crystal, symmetry, case, experimental value, functional, remark, result
PbCd₄S₃Se₂, #107, -, -, LAK, -, calculated bandgap 0.00 eV
wurtzstannite Cu₂HgGeS₄, -, (010) plane strained biaxially by +0.75%, "unstrained Cu2HgGeS4 (high-temperature orthorhombic, Pmn21): band gap = 1.6 eV", HSE06, -, calculated minimum direct band gap 1.252 eV; E(ε) − E(0) 0.811 meV per atom; half-trace of the in-plane stress tensor (compression negative) 0.922 GPa
TaFeGa5, P4/mmm, -2.25% biaxial strain in the (001) plane, -, LDA, -, E(ε) − E(0) 9.451 meV per atom; half-trace of the in-plane stress tensor (compression negative) -4.944 GPa
CeNi, #63, under uniaxial strain of +1% in the [010] direction, -, r2SCAN, -, volume 20.1 Å³ per atom
Cu₂CrCl₆, #146, lattice fixed to that of Cu₂MoCl₆, -, r2SCAN+D3(BJ), -, D(E) averaged from about 0.2 eV below to about 0.2 eV above EF 0.883 states/eV per atom; maximum local spin moment 2.945 Bohr magnetons
chalcopyrite-type CuPN₂, -, (001) plane strained biaxially by -1.2%, -, r2SCAN, -, optical transition energy (median) 8.457 eV; E(ε) − E(0) 2.787 meV per atom; half-trace of the in-plane stress tensor (compression negative) -3.635 GPa
PdSiSe, #29, -, -, PBEsol, -, lowest optical-branch frequency at the BZ center (negative for an imaginary mode) 108.1 1/cm
TaNbW₆, #65, -, -, r2SCAN+rVV10, doubtful, D(E) averaged from about 0.2 eV below to about 0.2 eV above EF 0.298 states/eV per atom